compound, symmetry, functional, remark, heat of formation [eV per atom], observed
Lu2Si2O7, C2/m, DFT-r2SCAN, doubtful: it includes the strain energy of another functional's geometry, -3.60, -
Ca2ScTaO6, P4/mmm, r2SCAN+D3(BJ), -, -3.37, -
Al6P5As, P3m1, PET-OMAD-S (machine-learned potential), -, -0.54, -
Ir3CdN, Pm-3m, MS2, doubtful: it includes the strain energy of another functional's geometry, 0.67, -
SnGe3Se4, Cc, PET-OMat-S (machine-learned potential), doubtful: it includes the strain energy of another functional's geometry, -0.27, -
MgCdZn2S4, P3m1, SevenNet-l3i5 (machine-learned potential), -, -0.90, -
NbWMoSi6, Fmm2, DFT-r2SCAN, doubtful: it includes the strain energy of another functional's geometry, -0.39, -
In3La, Pm-3m, DFT-PBE, -, -0.49, "formation enthalpy = -49.94 kcal/mol (AuCu3 type, 298 K, DTA)"
BaSrHf2O6, Fm-3m, DFT-r2SCAN, doubtful: it includes the strain energy of another functional's geometry, -3.73, -
Zn4SSe2Te, Pm, PBE+rVV10L, doubtful: it includes the strain energy of another functional's geometry, -0.61, -
zirconium fluoride (ZrF4), Ccce, DFT-PBEsol, doubtful: it includes the strain energy of another functional's geometry, -3.69, "ZrF4 (C2/c): formation enthalpy = -1911 kJ/mol (298 K, fluorine bomb calorimetry)"
Ge3Si3N8, Imm2, DFT-PBE, -, -0.37, -